First-principles data

amorphous indium gallium zinc oxide with an atomic ratio of In:Ga:Zn = 3:1:1, O atom (bonded to 3 In and 1 Zn at 2.16 to 2.22 Å), melt-quench model no. 5, without defects; HSE06 on r2SCAN geometries (remark: such values missed their lab check; a learned potential made the glass); electric quadrupole coupling constant C_Q of the O-17 nucleus -3.22 MHz
monoclinic HfO2, V_O-W_Hf, charge 0, spin 1, on the O site with 4 Hf at a mean 2.20 Å, about C1 symmetry, nucleus: Hf with 6 O at 2.06 to 2.19 Å, 3.32 Å from the atom with the most spin; DD-PBE0 on HSE06 geometries; local spin population from Voronoi analysis -0.005 electrons
silicon dangling bond back-bonded to three oxygen atoms near the interface of SiO2 with Si(110), 4.3 Å into the amorphous SiO2 from interface 2, total charge 0, reaction: Si-H + H2O → Si-OH + H2; RPBE (remark: one path at one site in one model; may include a change elsewhere in the stack; not checked against measurements); reverse barrier 1.99 eV
bare (100) surface of Si0.5Ge0.5, p(2×2) reconstructed with tilted dimers, etch step CHF3(g) → CHF2 (on 1 Ge) + F (on 1 Si) (CHF3 breaking its C-F bond), 1.22 nm² supercell; RPBE//r2SCAN+rVV10 (remark: not checked against measurements; one random arrangement of the alloy); binding energy of the reactant to the surface (negative if bound) 0.15 eV; product energy relative to the separated reactants -1.52 eV
2H-MoS2 (space group P63/mmc), C on S's site next to Re on Mo's site, 2H polytype, at the measured lattice, charge 0, Cs symmetry; r²SCAN; length of the defect's C-Re bond 2.025 Å; net μ_spin 1 Bohr magnetons
gaseous ZrCl3(hmds), name: (bis(trimethylsilyl)amido)trichlorozirconium; binary-encounter-Bethe (BEB) theory on G0W0 levels//ωB97X-D3(BJ) (remark: not checked against measurements); total EI cross section (70 eV) 42.2 Å²; total EI cross section (100 eV) 40.4 Å²; total EI cross section (200 eV) 31.3 Å²; total EI cross section (500 eV) 18.0 Å²; total EI cross section (1000 eV) 10.8 Å²
HfSiO4 (space group I41/amd), Gd on Hf's site; HSE; minimum Gd–O interatomic distance in charge state +1 2.16 Å; Gd off-site displacement, q = +1 0.21 Å; minimum Gd–O interatomic distance in charge state -1 2.24 Å; Gd off-site displacement, q = -1 0.00 Å
dissociation of adsorbed WBr5 into WBr4* and Br* on Si-terminated WSi2(112) (tetragonal phase) bearing 4.8 CH3 per nm², 1.24 nm² surface supercell; harmonic transition-state theory on RPBE//rev-vdW-DF2 (remark: the surface itself rearranges; the layer rearranges into a higher form than its reference, and a lower one may exist; may be too fast, as any rise to the separated fragments isn't counted; the reactant is unbound in this method, so this means little); log10 of the forward rate constant in s⁻¹ at 200 °C 9.7; log10 of the forward rate constant in s⁻¹ at 300 °C 10.2; log10 of the forward rate constant in s⁻¹ at 400 °C 10.6
gaseous Nb(OH), name: hydroxoniobium; G0W0@ωB97X-D3(BJ)//ωB97X-D3(BJ) (remark: not checked against measurements); ionisation energy of occupied level 7, counted from the highest, degenerate levels grouped 29.6 eV; ionisation energy of occupied level 8, counted from the highest, degenerate levels grouped 37.6 eV; ionisation energy of occupied level 9, counted from the highest, degenerate levels grouped 38.4 eV; ionisation energy of occupied level 10, counted from the highest, degenerate levels grouped 39.4 eV
indium zinc oxide (amorphous, 5 In per 1 Zn), O atom (bonded to 3 In and 1 Zn; 3.72 Å from the defect) at an O vacancy holding one H (charge +1; as H on metal; the missing O was bonded to 2 In and 1 Zn; nearest metals Zn at 1.9 Å, In at 2.2 Å, In at 2.5 Å, Zn at 3.2 Å and In at 3.2 Å); LAK on r2SCAN geometries (remark: such values missed their lab check; a learned potential made the glass; the sign means little, as η is near 1); electric quadrupole coupling constant C_Q of the O-17 nucleus -3.03 MHz
reaction of Ni(PF3)4(g) with 2 SiHCl3(g) and 2 H2(g) to give NiSi2(s), 4 PF3(g) and 6 HCl(g); RPBE//rev-vdW-DF2 (remark: this method missed its lab check, putting depositions too far uphill); thermodynamic driving force as ΔG of reaction at 300 °C, each gas at 1 bar 0.13 eV; thermodynamic driving force as ΔG of reaction at 400 °C, each gas at 1 bar -0.61 eV
wurtzite GaN with Ca on 16.7% of the cation sites and Zr on 16.7% of the cation sites, (0001) film at +2% biaxial strain, one quasi-random Ga32Ca8Zr8N48 cell, single domain; GGA-PBEsol (remark: not checked against measurements); C11 217 GPa; C12 107 GPa; C13 98 GPa; C33 174 GPa; C44 69 GPa
fluorine incorporated in place of oxygen in an amorphous oxide of In, Ga and Zn in the atomic ratio 2:1:3, O site, original bond lengths Ga–O 1.86 Å, Zn–O 1.99 and 2.07 Å, In–O 2.24 Å; r²SCAN (remark: a learned potential made the glass; not checked against measurements; one site in one model); Fermi level, counted upwards from the conduction band minimum, at which the ion takes two electrons and parts into a neutral O vacancy and a distant ion (charge +1) 0.22 eV
amorphous In-Ga oxide (In:Ga = 3:1), O atom (bonded to 4 In at 2.10 to 2.33 Å), defect-free, quenched sample 7; HSE06 on r2SCAN geometries (remark: such values missed their lab check; a learned potential made the glass); electric quadrupole coupling constant C_Q of the O-17 nucleus -2.83 MHz
α-cristobalite SiO2(101) with 4.9 single silanols per nm², band of the C-C stretch of CH3 bonded to C (mixed with the C-C stretch of CH bonded to two C and Ru; the higher in wavenumber of 2 such; one mode per cell) at the reacting site after the step O-H* + Ru(EtCp)(dmpd) → O-Ru(dmpd)* + EtCpH (dmpd = 2,4-dimethylpentadienyl), 1.6 nm² cell; r2SCAN+rVV10 (remark: such values missed their lab check in r2SCAN+rVV10; the product may have lower forms); harmonic wavenumber 1301 1/cm; harmonic wavenumber ν̃ of the deuterated analogue (D instead of H) 1287 1/cm
antiferrodistortive TiSrO3, V_Sr, net magnetization 1 μB (q = -1), 0 μB (q = -2); HISS (remark: one charge is never the lowest (negative U); depends on the cell's size; may include a distortion of the host itself; from an extrapolated curve; such values missed their lab check); relaxation energy in charge state -1, from the equilibrium geometry of charge state -2 1.46 eV; dimensionless Huang–Rhys coupling constant S for the defect relaxing in charge state -1 from its charge -2 geometry 45
wurtzite GaN (space group P63mc, no. 186), Sr_Ga, charge 0, spin 1/2, about Cs symmetry, nucleus: Ga with 4 N at 1.94 to 2.00 Å, 4.94 Å from the atom with the most spin; r2SCAN on HSE06 geometries (remark: the isotropic part lacks core polarization; in a test radical the isotropic part was over 25% off the all-electron value); ⁶⁹Ga isotropic hyperfine coupling -5.95 MHz; ⁶⁹Ga anisotropic hyperfine parameter b (A∥ = a + 2b) 0.15 MHz
bare Rh(111), band of the up-and-down vibration of H bonded to three Rh (one mode per cell) at the reacting site after the step H2O → OH* + H* (H2O dissociates at a bond to H), 1.0 nm² cell; GGA-PBEsol (remark: such values missed their lab check in r2SCAN+rVV10; the product may have lower forms); harmonic wavenumber 1138 1/cm
reaction Ir(C2H4)2(Cp)* + H* → Ir(C2H4)2* + CpH* on Ir(211); harmonic transition-state theory on rev-vdW-DF2 (remark: this method missed its lab check on barriers; a lower path, on which other bonds change too, may exist; the path's real top is probably higher; only an estimate, as no saddle converged); log10 of the reverse rate constant in s⁻¹ at 300 °C, per site at unit coverages -7.4
Ti(OiPr)4 adsorbed on hydroxylated wurtzite ZnO(0001), with 5.6 bridging OH per nm², coverage 0.69 per nm², intact; ωB97M-V//r2SCAN+rVV10 (remark: not checked against measurements; partly dissociated, with a bond stretched by over 18%; the slab has an unscreened polarization field; a bond of the surface opens); E_slab+ads − E_slab − E_ads,free -2.68 eV
MgO (space group Fm-3m, no. 225), Ag_Mg, net magnetization 1 μB (q = +2), 2 μB (q = +1); DD-r2SCAN (remark: such values missed their lab check); relaxation energy in charge state +2, from the equilibrium geometry of charge state +1 1.20 eV; dimensionless Huang–Rhys coupling constant S for the defect relaxing in charge state +2 from its charge +1 geometry 17; effective phonon energy ħΩ in charge state +2, along the +2/+1 configuration coordinate 65 meV; relaxation energy in charge state +1, from the equilibrium geometry of charge state +2 1.41 eV; dimensionless Huang–Rhys coupling constant S for the defect relaxing in charge state +1 from its charge +2 geometry 20; effective phonon energy ħΩ in charge state +1, along the +2/+1 configuration coordinate 65 meV
Sb at an W site in a-Ni55W45, unweighted average over sites; RPBE on r2SCAN geometries (remark: not checked against measurements; a learned potential made the glass; only 1 site gave a value); substitutional formation energy referenced to bulk Sb and bulk W 0.75 eV
HfN (space group Fm-3m, no. 225), free-standing (110) nanofilm (thickness 0.64 nm), 4-layer slab; r²SCAN (remark: magnetic here, unlike the bulk, perhaps spuriously; functionals differ widely on its moments); highest atom-resolved magnetic moment 0.41 Bohr magnetons; minimum atomic magnetic moment m_min (negative when opposite to the largest moment) 0.00 Bohr magnetons; net magnetic moment per 8-atom cell (sum of atomic moments) 0.90 Bohr magnetons
one adsorbed Ag atom on a (100)-oriented Cu substrate compressed by 1.5% along both in-plane directions; RPBE (remark: not checked against measurements); adatom migration barrier for hopping in the most favorable direction 0.317 eV